DFT results

r2SCAN+D3(BJ) predicts that trigonal S2 Se4 Ta2 Zr1 (space group P3m1) has a reflectance at 589 nm of 24.12 %, a refractive index at 589 nm of 2.784, an extinction coefficient at 589 nm of 0.599, a refractive index at 193 nm of 2.145 and an extinction coefficient at 193 nm of 2.046. vdW-DF2 gives A15 Nb$_{3}$Si (biaxial ε$_{∥}$ = +1.2%, (111) plane) a reflectance at 589 nm of 58.74 %, a refractive index at 589 nm of 3.791, an extinction coefficient at 589 nm of 3.715, a refractive index at 193 nm of 1.934 and an extinction coefficient at 193 nm of 2.788. TPSSh predicts that tetragonal tungsten trioxide (space group P4/ncc) (under uniaxial strain of +1.5% in the [001] direction) (remark: doubtful) has a reflectance at 589 nm of 22.61 %. r2SCAN gives tetragonal Co4 Ga2 Mg1 Ta1 (space group P4/mmm) a reflectance at 589 nm of 49.93 %, a refractive index at 589 nm of 3.885 and a refractive index at 193 nm of 1.884. PBEsol gives orthorhombic Ir1 Zr1 (space group Pmma) (remark: doubtful: two programs disagree under PBEsol) a reflectance at 589 nm of 57.08 %, a refractive index at 589 nm of 3.067 and an extinction coefficient at 589 nm of 3.470. LDA gives tetragonal Hf2 In1 V1 (space group P4/mmm) a reflectance at 589 nm of 54.14 %, a refractive index at 589 nm of 4.461, an extinction coefficient at 589 nm of 3.014, a refractive index at 193 nm of 1.155 and an extinction coefficient at 193 nm of 2.039. PBEsol predicts that tetragonal Ge2 Ni3 Pd1 (space group P4mm) has a reflectance at 589 nm of 54.49 %, a refractive index at 589 nm of 3.041, an extinction coefficient at 589 nm of 3.225, a refractive index at 193 nm of 1.535 and an extinction coefficient at 193 nm of 1.920. PBEsol gives tetragonal Au3 Y1 Zr2 (space group P4/mmm) a reflectance at 589 nm of 55.28 %, a refractive index at 589 nm of 1.476, an extinction coefficient at 589 nm of 2.659, a refractive index at 193 nm of 1.919 and an extinction coefficient at 193 nm of 2.377. r2SCAN predicts that tetragonal Cu1 Nb2 (space group I4/mcm) (fixed Nb$_{2}$Pt cell) has a reflectance at 589 nm of 55.95 %, a refractive index at 589 nm of 3.040, an extinction coefficient at 589 nm of 3.359, a refractive index at 193 nm of 1.118 and an extinction coefficient at 193 nm of 1.821. PBEsol predicts that rhombohedral AgBiSe2 (space group R-3m) (at 6 GPa) has a reflectance at 589 nm of 68.23 %, a refractive index at 589 nm of 6.165, an extinction coefficient at 589 nm of 5.127, a refractive index at 193 nm of 1.128 and an extinction coefficient at 193 nm of 1.552. r2SCAN gives Cs3CrO8 (space group I-42m) a reflectance at 589 nm of 11.38 %, a refractive index at 589 nm of 2.018, an extinction coefficient at 589 nm of 0.001, a refractive index at 193 nm of 1.640 and an extinction coefficient at 193 nm of 0.191. PBEsol gives orthorhombic C1 V2 W1 (space group Cmcm) (remark: doubtful: two programs disagree under PBEsol) a reflectance at 589 nm of 54.55 %, a refractive index at 589 nm of 3.595, an extinction coefficient at 589 nm of 3.244 and an extinction coefficient at 193 nm of 2.391.